Calculated properties

[optB86b-vdW] 5-layer stack of InSe in AbbA BccB AbbA CaaC AbbA stacking, site letters run upward through the stack, cations lowercase and anions uppercase (remark: not checked against measurements): VBM relative to the vacuum level above = -5.561 eV, CBM energy referenced to the top-surface vacuum level = -4.965 eV
[RPBE at r2SCAN's lattice] wurtzite GaN [P63mc], phosphorus-on-nitrogen substitution complexed with a beryllium-on-gallium substitution, charge +1, C1 symmetry, local vibrational mode: the 2nd highest of 8: wave number within the harmonic approximation = 801 cm⁻¹
[LAK on r2SCAN geometries] a-In-Zn-O (cation ratio In:Zn = 1:2), O atom (bonded to 2 In and 2 Zn; 2.94 Å from the defect) at an O vacancy (charge 0; the missing O was bonded to 2 In and 2 Zn; nearest metals Zn at 1.5 Å, Zn at 1.6 Å, In at 2.3 Å, In at 2.6 Å and Zn at 2.9 Å) (remark: such values missed their lab check; a learned potential made the glass; the sign means little, as η is near 1): ¹⁷O quadrupole coupling C_Q (eQV_zz/h) = -2.87 MHz
[rev-vdW-DF2] *CH3NHCH2CH2N(CH3)CH3 → *CH3N(CH3)CH2CH2NCH3 + *H on Ni2Al3(10-11) (Al-terminated) (remark: not checked against measurements): reaction energy at infinite separation of the adsorbed species = -0.78 eV
[PBE0-D3(BJ)/SMD//B3LYP-D4] aqueous-phase scission of the tungsten–oxygen bond in WO2(OH)-OWO2OH (a molecular model for WO3) by HBr, microsolvated by 3 additional waters, etchant at 1 mol L⁻¹ with its components already associated, alternative to the lowest-energy path found, new group first adds to the metal (remark: this method missed its lab check; the metal has fewer neighbors than in many solids, so may react far more easily than its film; the metal may hold too few waters; ωB97M-V's barriers on metals are below measured ones; forms with a further bridge, which can be much lower, were left out): activation free energy at 25 °C (largest rise from the reactants or any earlier minimum) = 56.6 kJ mol⁻¹
[HSE06] monoclinic HfO2, copper interstitial complexed with a magnesium-on-hafnium substitution, charge 0, spin 1/2, about C1 symmetry, nucleus: Hf with 7 O at 2.00 to 2.28 Å, 3.77 Å from the atom with the most spin (remark: hardly checked against measurements for such a metal; the isotropic part lacks core polarization): smallest-magnitude principal value of the ¹⁷⁷Hf hyperfine tensor = 3.24 MHz, ¹⁷⁷Hf HFC principal value A_ii (second largest in magnitude) = 3.30 MHz, ¹⁷⁷Hf principal hyperfine coupling constant (largest in magnitude) = 5.55 MHz
[HSE06 on r2SCAN geometries] amorphous In-Ga-Zn-O (In:Ga:Zn = 1:4:1), O atom (bonded to 2 Ga and 1 Zn at 1.87 to 2.04 Å), pristine structure from quench run 5 (remark: such values missed their lab check; a learned potential made the glass): ¹⁷O quadrupole coupling C_Q (eQV_zz/h) = -3.54 MHz
[transition-state theory on rev-vdW-DF2 on r2SCAN+rVV10 geometries] one S atom on freestanding h-BN monolayer with a 4-atom nanopore (one B and its 3 nearest neighbours missing) (remark: not checked against measurements; bonds of the sheet break open; only between two bound sites, not for getting free; leaving the opening costs more; rough, by a factor of ten or more; no tunnelling): log10 of the hopping rate in 1/s over the barrier through the sheet, from the landing position at 25 °C = 3.6, log10 of the hopping rate in 1/s over the barrier through the sheet, from the landing position at 400 °C = 8.6
[optB88-vdW//rev-vdW-DF2] the reaction CO2* → CO* + O* on Si-terminated tetragonal MoSi2(112) precovered with 12.1 O per nm², 1.24 nm² cell (remark: the same calculation in rev-vdW-DF2 missed its lab check on clean surfaces' barriers; the surface itself rearranges; the layer rearranges into a higher form than its reference, and a lower one may exist; the layer has a lower arrangement that the search missed; the barrier may be too high, as the path starts above the reactants' lowest state; may include a further rebuilding of the surface): transition-state energy relative to the adsorbed reactant = 0.71 eV
[HSE06 on HSE06+D3(BJ) geometries] non-crystalline HfO2 on top of a single WSe2 monolayer, O atom (bonded to 4 Hf at 2.07 to 2.44 Å; 5.1 Å from the defect's centre; 3.0 Å into the amorphous HfO2 from the interface) at an O vacancy (charge 0; 6.4 Å into the amorphous HfO2 from the interface) in a stack (remark: one small model of the interface): q_O (IAO, ground state) = -0.81 e
[HSE06] bixbyite In2O3 [Ia-3], Mg on In's site next to Zr on In's site, in its lowest form at each charge (remark: not checked against measurements): hydrostatic strain-induced shift in formation energy for charge state q = 0 at ΔV/V = -1.5% = -90 meV, hydrostatic strain-induced shift in formation energy for charge state q = 0 at ΔV/V = +1.5% = 83 meV, formation energy relative to the unstrained crystal at -2% biaxial strain in the (001) plane, most stable orientation, defect charge 0 = -137 meV, formation energy relative to the unstrained crystal at +2% biaxial strain in the (001) plane, most stable orientation, defect charge 0 = 90 meV, change in defect formation energy at -1% strain under uniaxial stress along [110] for charge state 0, most favorable orientation = -26 meV, change in defect formation energy at +1% strain under uniaxial stress along [110] for charge state 0, most favorable orientation = 13 meV
[r2SCAN+rVV10] amorphous Ta2O5 bearing 4.7 OH groups per square nanometer, C atom (in C6H15O3Ti; bonded to 3 H and C; one of 4 alike) of the adsorbed product of the step O-Ti(OiPr)3* + H2O → O-Ti(OH)(OiPr)2* + iPrOH (earlier: Ti(OiPr)4 binds at O-H and loses OiPr as iPrOH), adsorbate coverage of 0.79 per nm² (remark: one small patch, and a learned potential made the glass; the surface is metastable, as it has a lower form; the product may have lower forms): C–H bond length = 1.09 Å, r(C-C) = 1.52 Å, height along the surface normal, measured from the adsorbate-free slab's topmost heavy atom = 1.3 Å
[optB88-vdW//rev-vdW-DF2] reaction Al(dmap)(CH3)2* → Al(dmap)(CH3)* + CH3* on Al/Cu-terminated θ-CuAl2(101), dmap: 1-dimethylamino-2-propoxide (remark: this method puts whole depositions too far uphill): reaction energy at infinite separation of the adsorbed species = -0.29 eV
[HSE06] sapphire (Al2O3), hafnium-on-aluminum substitution complexed with a carbon-on-aluminum substitution, charge +1, spin 1/2, about C3 symmetry, nucleus: O with 4 Al at 1.84 to 2.00 Å, 3.86 Å from the atom with the most spin, mean of 3 alike (remark: this charge is never the stable one): principal component of A(¹⁷O) with the smallest absolute value = -5.51 MHz, principal component of A(¹⁷O) with the second-largest magnitude = -5.53 MHz, oxygen-17 hyperfine interaction tensor eigenvalue farthest from zero = -7.89 MHz, core correction A_1c to the ¹⁷O Fermi-contact hyperfine coupling = 0.42 MHz
[r2SCAN on a learned potential's geometries] excess nitrogen atom in a-W36Si14N50, avg. across cells (remark: a learned potential made the glass; too high, as those sites weren't relaxed in DFT): median of the other sites' energies referenced to the most stable site = 3.99 eV
[r2SCAN] interstitial H near the HfO2–GaAs(001) interface (Ga-terminated GaAs), 0.1 Å into the GaAs from interface 2, the lower cation-terminated (001) face of GaAs against HfO2, bonded to 1 O at charge +1, bonded to 1 Ga + 1 Hf at charge -1, Fermi level at the VBM of GaAs, against H2 molecules (remark: one site in one model; the H stays a proton, with its electrons on the stack's own atoms; not checked against measurements): formation energy (q = 0) = 0.93 eV
[rev-vdW-DF2] bare MgO(100) surface, band of the antisymmetric deformation of CH3 bonded to Si (mixed with the antisymmetric deformation of CH3 bonded to N; 3 modes per cell) at the reacting site after the step SiMe3(NMe2) → SiMe3* + NMe2*, cell area 1.4 nm² (remark: such values missed their lab check in r2SCAN+rVV10; the product may have lower forms): harmonic band position averaged over modes with intensities as weights = 1394 cm⁻¹
[rev-vdW-DF2//r2SCAN+rVV10] otherwise uncovered Si(001)-2×1 surface, one P atom buried just below the reacting site, reaction SiH2Cl* → SiH2* + Cl* (decomposition of an adsorbed fragment; the group's Cl moves to a surface Si atom that is three or more bonds from its site, and its Si atom bonds to a surface Si atom that is two bonds from its site) at the two atoms of one dimer (Si-SiH2Cl and Si-Cl), 2.36 nm² surface cell (remark: r2SCAN+rVV10 missed its lab check on barriers; the reference surface relaxed to a lower form): activation barrier from the start of the path = 0.18 eV
[HSE06 ΔSCF] amorphous SiO2 on amorphous InGaZnO4 (model 2), In atom (bonded to 6 O at 2.07 to 2.38 Å; 3.4 Å from the defect's centre; 0.1 Å into the amorphous InGaZnO4 from the interface) at an O vacancy with added H and F (charge +2; 0.9 Å into the amorphous InGaZnO4 from the interface) in a stack (remark: atoms' shifts narrowly missed their lab check; one small model of the interface): defect-induced shift in the In 3d binding energy of the same atom = 0.61 eV
[HSE06] monoclinic ZrO2 [P21/c], Li on Zr's site, charge -2, spin 1/2, about C1 symmetry, nucleus: O with 3 Zr at 2.05 to 2.20 Å, 2.72 Å from the atom with the most spin (remark: this charge is never the stable one; the sign means little, as η is near 1): ¹⁷O quadrupole coupling constant = -1.12 MHz, quadrupole asymmetry parameter = 0.96
[HSEsol] rhombohedral LaAlO3 [R-3c], hydrogen interstitial complexed with a magnesium-on-aluminum substitution, charge-state-specific ground-state geometry (remark: rough, as the host's stress is far from linear; not checked against measurements): minimum principal component of the elastic dipole tensor for q = 0 (positive = expansive) = 6.0 eV, intermediate eigenvalue of the elastic dipole tensor in charge state 0 (positive for lattice expansion) = 12.0 eV, largest eigenvalue of the defect force-dipole tensor at charge 0 (positive when the defect expands the lattice) = 19.3 eV
[r2SCAN] InGaZnO4 (amorphous, low density, 5.53 g/cm³), Zn atom (with a share of the trapped electrons; neighbours O at 1.98 and 1.98 Å; H at 1.94 Å; nearest metal Ga at 2.49 Å; 1.23 Å from the defect) at an O vacancy holding one H (charge -1; as H on metal; the missing O was bonded to 1 Ga and 2 Zn; nearest metals Zn at 1.2 Å, Zn at 1.8 Å, Ga at 1.9 Å, Zn at 3.3 Å and Ga at 3.8 Å) (remark: not checked against measurements; a learned potential made the glass; it may ionize in a larger cell; metals trap two of the electrons, and in HSE06 such forms are almost never as stable as charge +1; without the cell's charged background, about 0.2 eV higher per unit of positive charge; with the core hole its sign may differ): ΔE_B(Zn 1s, initial state) with respect to the pristine-film Zn average = 0.48 eV, initial-state ΔBE(Zn 1s) vs. the same atom without the defect = 0.86 eV
[r2SCAN] Mg segregant at the N-terminated Rh(111)/TiN(111) coincidence interface, areal solute density 1/1.00 nm⁻², commensurate 16:13 surface cells, θ = 13.9°, ε(TiN) = -0.4%, -0.4% (remark: this method missed its lab check; an idealized interface, with no sites tried inside the TiN; the host has moments that may be an artifact): Rice-Wang embrittlement energy per solute atom, signed negative for embrittlers and positive for cohesion enhancers, solute ending up on the Rh fracture surface = 0.39 eV, change in work of separation per unit area (solute on the Rh fracture surface) = 0.06 J/m2
[harmonic transition-state theory on rev-vdW-DF2] reaction Zn(C2H5)(acac)* → Zn(acac)* + C2H5* on Co(0001), acac: acetylacetonate (remark: this method missed its lab check on barriers; a bond is so stretched that an adsorbate may be little more than its pieces): log10(k_1/s⁻¹), forward step, T = 200 °C = 9.3, log10(k_1/s⁻¹), forward step, T = 300 °C = 9.9, log10(k_1/s⁻¹), forward step, T = 400 °C = 10.4